{"compound": "Ca2AuGa7", "space_group": "No. 99", "method": "r²SCAN", "EFG tensor eigenvalue V_zz for Au [×10²¹ V/m²]": -20.1, "η_Q(Au)": 0.00, "Au quadrupolar coupling constant C_Q (absolute value) [MHz]": 265, "highest Au NQR frequency [MHz]": 133}
{"compound": "MgOs3B4", "space_group": "No. 63", "system": "n-type carriers", "method": "r²SCAN + SOC", "remark": "The undoped crystal's own electrons and holes change the coefficient by 10 μV/K or more up to 10²¹ per cm³ at 300 K, up to 10²¹ at 600 K and up to 10²¹ at 900 K, and the second set's often at heavier doping and lower temperature too. Those values, of which some even have their sign reversed, hang on the overlap, and on giving electrons and holes the same relaxation time. r2SCAN can close a real gap. HSE06 gives these bands no gap", "Seebeck coefficient α for a doping density of 1e+19/cm³ at room temperature [μV K⁻¹]": 2, "Seebeck coefficient α for a doping density of 1e+20/cm³ at room temperature [μV K⁻¹]": 2}
{"compound": "NaHg2O2Br", "space_group": "No. 180", "method": "r²SCAN", "Hg quadrupolar coupling constant C_Q (absolute value) [MHz]": 583, "highest Hg NQR frequency [MHz]": 292}
{"compound": "La2Pd4GaSb3", "space_group": "No. 115", "method": "r²SCAN", "elastic stiffness constant C44 [GPa]": 24.1}
{"compound": "VZn2", "space_group": "No. 63", "method": "r²SCAN + SOC", "MAE density [MJ/m³]": 0.0034, "magnetic anisotropy energy (MAE) [meV per magnetic atom]": 0.0009}
{"compound": "Fe2Pt2Cu", "space_group": "C2/m", "method": "r²SCAN", "EFG tensor eigenvalue V_zz for Pt [×10²¹ V/m²]": -5.86, "η_Q(Pt)": 0.41}
{"compound": "YWN3", "space_group": "No. 6", "method": "r²SCAN", "rms displacement u_rms of N along [100] at T = 298 K [Å]": 0.089, "N rms displacement from equilibrium along b, ⟨u_b²⟩^(1/2), at 298 K [Å]": 0.070, "rms displacement of N along c at 298 K [Å]": 0.080}
{"compound": "La8PdAu2", "space_group": "No. 12", "method": "r²SCAN", "Au quadrupolar coupling constant C_Q (absolute value) [MHz]": 299, "highest Au NQR frequency [MHz]": 153}
{"compound": "Fe2IrPd", "space_group": "P4/mmm", "method": "r²SCAN", "EFG tensor eigenvalue V_zz for Ir [×10²¹ V/m²]": 4.46, "η_Q(Ir)": 0.00, "Ir quadrupolar coupling constant C_Q (absolute value) [MHz]": 88.0, "highest Ir NQR frequency [MHz]": 44.0}
{"compound": "VNiRuPt", "space_group": "No. 47", "method": "r²SCAN + SOC", "orbital magnetic moment of ruthenium with spins along the b axis [μ_B]": 0.047, "orbital magnetic moment of platinum with spins along the b axis [μ_B]": 0.045}
{"compound": "C3H5LiO2", "space_group": "No. 14", "system": "free holes", "method": "r²SCAN + SOC", "remark": "The holes are so heavy that they may hop rather than move in bands, which the calculation assumes", "peak relaxation-time-normalized power factor at room temperature [×10¹⁰ W/(m K² s)]": 3.9}
{"compound": "In0.125Ga0.875P0.375Sb0.625/AlSb0.4375As0.5625 interface, (001) orientation, at the in-plane lattice constant of InP", "method": "HSE06 + SOC", "CBM of AlSb0.4375As0.5625 relative to In0.125Ga0.875P0.375Sb0.625 [eV]": 0.162, "calculated band gap of In0.125Ga0.875P0.375Sb0.625 [eV]": 0.909}
{"compound": "spinel ZnSc2O4", "system": "Co(Zn) defect, in the growth environment that most promotes this defect", "method": "r²SCAN with HSE06 band edges", "remark": "further charges may be stable", "defect formation energy at mid-gap [eV]": 0.27}
{"compound": "Zr2IrAl8", "space_group": "No. 123", "method": "r²SCAN", "EFG tensor eigenvalue V_zz for Ir [×10²¹ V/m²]": 12.5, "η_Q(Ir)": 0.00, "Ir quadrupolar coupling constant C_Q (absolute value) [MHz]": 246, "highest Ir NQR frequency [MHz]": 123}
{"compound": "YAu2Al", "space_group": "No. 166", "system": "Mössbauer signal from 197Au nuclei", "method": "r²SCAN", "Au quadrupole splitting [mm/s]": 1.64, "EFG tensor eigenvalue V_zz for Au [×10²¹ V/m²]": 15.4, "η_Q(Au)": 0.00}
{"compound": "Ba3LaRh2O9", "space_group": "No. 164", "method": "HSE", "calculated minimum direct energy gap [eV]": 0.63}
{"compound": "Na2Si2O5", "space_group": "Pbcn", "system": "at 300 K", "method": "r²SCAN", "median mean free path (MFP) of heat-conducting phonons [nm]": 10, "median lifetime of the phonons responsible for heat conduction [ps]": 3.2}
{"compound": "Rb3Au2TlSb2", "space_group": "No. 6", "method": "r²SCAN+rVV10", "EFG tensor eigenvalue V_zz for Au [×10²¹ V/m²]": -47.2, "η_Q(Au)": 0.12, "Au quadrupolar coupling constant C_Q (absolute value) [MHz]": 624, "highest Au NQR frequency [MHz]": 313}
{"compound": "Rb6Co3Cl14", "space_group": "No. 1", "method": "HSE", "calculated minimum direct energy gap [eV]": 1.59}
{"compound": "Sr4RhTaO8", "space_group": "No. 65", "system": "W(Ta) defect", "method": "r²SCAN with HSE06 band edges", "(+/0) level relative to the valence band maximum [eV]": 2.58, "donor ionization energy (+/0) [eV]": 0.92, "acceptor ionization energy (0/-) [eV]": 3.03, "(0/-) level's depth below the conduction band minimum [eV]": 0.47}
{"compound": "Y2Co(SO4)2(TeO3)2", "space_group": "No. 2", "system": "absolute temperature 300 K", "method": "r²SCAN+U", "lattice thermal conductivity along the a axis within a single 100 nm grain [W m-1 K-1]": 2.3, "b-axis lattice thermal conductivity of a single 100 nm grain [W m-1 K-1]": 1.6, "intragranular κ_lat along the c axis (grain size 100 nm) [W m-1 K-1]": 1.6}
{"compound": "HfMnP", "space_group": "No. 62", "method": "r²SCAN + SOC", "Hf orbital moment for magnetization along the a axis [μ_B]": -0.036, "Mn orbital moment for magnetization along the a axis [μ_B]": 0.058, "m_L(Hf) with spins along the c direction [μ_B]": -0.027, "m_L(Mn) with spins along the c direction [μ_B]": 0.049}
{"compound": "a-Ta-Ti-B-Nb (29 at.% Ti, 24 at.% B and 8 at.% Nb, balance Ta)", "method": "r²SCAN", "remark": "a learned potential made the glass; the density missed its lab check", "elastic modulus [GPa]": 141.193, "mean coordination by solid-angle shells": 11.860, "mean bond length by solid-angle shells [Å]": 2.799}
{"compound": "Co(CO3)(O2)", "space_group": "No. 1", "method": "r²SCAN+U+rVV10", "electron effective mass at 2° from the b axis [m_e]": 8.4, "electron mass 24° off the a-axis [m_e]": 10, "effective electron mass at 9° to the [10−1] direction [m_e]": 19}
{"compound": "Sc2ZrCo2", "space_group": "No. 127", "method": "r²SCAN + SOC", "MAE density [MJ/m³]": 0.13, "magnetic anisotropy energy (MAE) [meV per magnetic atom]": 0.036}
{"compound": "CaMo3(BO3)4", "space_group": "C2", "method": "r²SCAN+U", "rms displacement u_rms of B along [100] at T = 298 K [Å]": 0.075, "B rms displacement from equilibrium along b, ⟨u_b²⟩^(1/2), at 298 K [Å]": 0.068, "rms displacement of B along c at 298 K [Å]": 0.070, "rms displacement u_rms of O along [100] at T = 298 K [Å]": 0.090, "O rms displacement from equilibrium along b, ⟨u_b²⟩^(1/2), at 298 K [Å]": 0.081, "rms displacement of O along c at 298 K [Å]": 0.086}
{"compound": "Bi12SiO20", "space_group": "I23", "system": "As on Si's site", "method": "r²SCAN with HSE06 band edges", "(+/-) level's depth below the conduction band minimum [eV]": 0.56}
{"compound": "Sc2MnNi9", "space_group": "No. 123", "method": "r²SCAN + SOC", "MAE density [MJ/m³]": -0.27, "magnetic anisotropy energy (MAE) [meV per magnetic atom]": -0.040}
{"compound": "Ti2CrPt2CuAl2", "space_group": "No. 115", "method": "r²SCAN + SOC", "m_L(Ti) with spins along the c direction [μ_B]": -0.005, "m_L(Cr) with spins along the c direction [μ_B]": 0.018, "Cr orbital moment for magnetization along the a axis [μ_B]": 0.015}
{"compound": "double perovskite Sr2AlNbO6", "system": "Al(Nb) defect, in the growth environment that most promotes this defect", "method": "r²SCAN with HSE06 band edges", "defect formation energy at the valence band maximum (q = -1) [eV]": 3.10, "defect formation energy at the valence band maximum (q = -2) [eV]": 4.31}
{"compound": "Ag2TiV2Se6", "space_group": "No. 12", "method": "r²SCAN + SOC", "orbital moment of Ti with magnetisation in the [1 0 −0.69] direction [μ_B]": -0.003, "orbital moment of V with magnetisation in the [1 0 −0.69] direction [μ_B]": -0.031}
{"compound": "Nb2RhIr", "space_group": "No. 123", "system": "Mössbauer signal from 193Ir nuclei", "method": "r²SCAN", "Ir quadrupole splitting [mm/s]": 0.94, "EFG tensor eigenvalue V_zz for Ir [×10²¹ V/m²]": 6.08, "η_Q(Ir)": 0.00}